First-principles data

4H-SiC, defect pair of an Al-on-Si substitution and a C self-interstitial (Al$_{Si}$–C$_{i}$), 4H stacking, defect charge +1, Si site with 4×C at 1.89 to 1.90 Å plus C site with 4×Si at 1.89 Å
functional: r2SCAN
remark: such values missed their lab check; the frozen core may make Si's shifts 10 to 20% too large
initial-state Si 2p binding-energy shift from the perfect crystal (one atom 2.7 Å from the defect's centre): 0.70 eV
initial-state Si 2p binding-energy shift from the perfect crystal (mean over 2 atoms 2.9 Å from the defect's centre): 0.85 eV
initial-state Si 2p binding-energy shift from the perfect crystal (mean over 2 atoms 3.6 Å from the defect's centre): 0.19 eV
initial-state Si 2p binding-energy shift from the perfect crystal (mean over 2 atoms 3.7 Å from the defect's centre): 0.21 eV